Calculations on the reaction C3H9Si* + H2 → C3H10Si + H* at a full inhibitor layer of hexamethyldisilazane (bound by SiMe3(NHSiMe3) + H* → SiC3H9* + SiC3H11N; 2.7 per nm²) on OH-terminated amorphous Al2O3 (7.2 OH nm⁻²) (slab cell with a surface area of 1.11 nm²) with r2SCAN+rVV10 (remark: one patch of a glass that a learned potential made; the slab has a lower form) yield a dTS(Si–H) of the bond formed in the reaction of 1.79 Å, a dTS(H–O) of the bond formed in the reaction of 1.07 Å, an interatomic H–H distance at the TS for a bond that breaks of 1.25 Å, a Si–O separation at the saddle point for the bond that breaks of 1.79 Å and a lower limit of the transition-state imaginary frequency of 761 cm^-1.

With r2SCAN+rVV10, we obtain for the etch step (*O)3SiF + H2(g) → (*O)2SiHF + *OH (H2 breaking the Si-O back bond) on amorphous SiO2 surface with a coverage of 4.1 OH/nm² (Si center, neighbors before reaction F (1.58 Å), O (1.60 Å), O (1.61 Å) and O (1.63 Å), scission of the 1.63 Å bond, 1.45 nm² cell) (remark: one patch of a glass that a learned potential made; one site of one small amorphous model; the reference surface relaxed to a lower form; the surface is metastable, as it has a lower form) a Si-H distance at the transition state (a bond that the reaction forms) of 1.64 Å, a O-H distance at the transition state (a bond that the reaction forms) of 1.18 Å, a scissile H–H bond length in the transition-state geometry of 1.09 Å, a silicon–oxygen separation in the transition state for the bond that breaks of 1.89 Å and a TS imaginary frequency (lower bound) of 1206 cm^-1.

With r2SCAN+rVV10, we obtain for the reaction Si2H5* → SiH* + SiH4(g) (elimination from an adsorbed fragment; the group's SiH3 leaves with one of its own H atoms) at the two atoms of one dimer (Ge-Si2H5 and Ge-H) on otherwise H-passivated Ge(001)-2×1 surface (lateral cell area of 2.56 nm²) a d(Si–H) at the TS (bond formed) of 1.51 Å, a R(Si-Si) in the transition-state geometry, bond broken of 3.12 Å, a R(Si-H) in the transition-state geometry, bond broken of 2.15 Å and a lower bound on the TS imaginary frequency of 76 cm^-1.

Calculations on the etch step (*C)SiH3 + H(g) → *C• + SiH4(g) (H• breaking the last Si-C back bond, from the Si side; once the site has reacted with 2 H2) on H-covered 4H-SiC(0001) with one adatom bound to each topmost Si (0.98 nm² slab model) with r2SCAN+rVV10 (remark: on the hexagonally stacked one of this polytype's two terraces; other bonds change too) yield a Si-H distance at the transition state (a bond that the reaction forms) of 1.72 Å, a silicon–carbon separation in the transition state for the bond that breaks of 2.17 Å and a TS imaginary frequency (lower bound) of 439 cm^-1.

Calculations on the reaction Si2H5* + H* → SiH2* + SiH4(g) (elimination from an adsorbed fragment; the group's SiH3 leaves with the other site's H) at two neighbouring rebonded atoms at a step's foot (Si-Si2H5 and Si-H) on otherwise hydrogen-covered silicon (001)-(2×1) surface with SB steps in the rebonded configuration (lateral cell area of 4.73 nm²) with r2SCAN+rVV10 yield a d(Si–H) at the TS (bond formed) of 1.67 Å, a R(Si-Si) in the transition-state geometry, bond broken of 2.81 Å, a R(Si-H) in the transition-state geometry, bond broken of 1.65 Å and a lower bound on the TS imaginary frequency of 266 cm^-1.

With r2SCAN+rVV10, we obtain for the reaction SiH2* → SiH* + H* (further dissociation; following SiH4 → SiH3* + H* and then SiH3* → SiH2* + H*; the grafted Si is bonded to four Mo of the surface) on clean (110) surface of Mo (lateral cell area of 1.12 nm²) a R(Si-H) in the transition-state geometry, bond broken of 1.84 Å and a lower bound on the TS imaginary frequency of 280 cm^-1.